{"formula": "rhombohedral Ti2Pd3Pt3", "sg": "R-3m", "case": "1 + 1 superlattice", "xc": "EAM (force field)", "volume per atom [Å3/atom]": 15.5}
{"formula": "monoclinic Ta2NiRh", "sg": "P2/m", "case": "4 + 4 superlattice", "xc": "MACE-MPA-0 (machine-learned potential)", "volume per atom [Å3/atom]": 15.2}
{"formula": "monoclinic AgAlGaS3Br", "sg": "Cm", "case": "1 + 1 superlattice", "xc": "DFT-r2SCAN", "volume per atom [Å3/atom]": 23.8}
{"formula": "CdHgTe2", "sg": "P3m1", "case": "2 + 2 superlattice", "xc": "Stillinger-Weber (force field)", "volume per atom [Å3/atom]": 33.8}
{"formula": "monoclinic Ti4InPb", "sg": "C2/m", "case": "2 + 2 superlattice", "xc": "DFT-r2SCAN", "volume per atom [Å3/atom]": 18.8}
{"formula": "zincblende SiGe", "xc": "DFT-r2SCAN", "volume per atom [Å3/atom]": 21.3}
{"formula": "Sr2AgMg", "sg": "P21/m", "xc": "DFT-HSE06", "volume per atom [Å3/atom]": 36.4}
{"formula": "orthorhombic BaSrGa6Al2", "sg": "Pmn2_1", "case": "2 + 2 superlattice", "xc": "DFT-PBEsol", "volume per atom [Å3/atom]": 21.9}
{"formula": "tetragonal Mg2Ag2AsP", "sg": "P4mm", "case": "1 + 1 superlattice", "xc": "r2SCAN+D3(BJ)", "volume per atom [Å3/atom]": 17.9}
{"formula": "orthorhombic InSe", "sg": "Pnnm", "xc": "SevenNet-l3i5 (machine-learned potential)", "volume per atom [Å3/atom]": 29.0}
{"formula": "MoFePt2", "sg": "P4/mmm", "xc": "DFT (LDA)", "volume per atom [Å3/atom]": 13.8}
{"formula": "ZrTiPt2Si4", "sg": "C2/m", "case": "2 + 2 superlattice", "xc": "DFT-PBEsol", "volume per atom [Å3/atom]": 15.7}